| Crystal | Symmetry | System | Theory | E_form [eV atom⁻¹] |
|---|---|---|---|---|
| NbMg3O5 | P1, #1 | no spin | DFT-r2SCAN | -2.89 |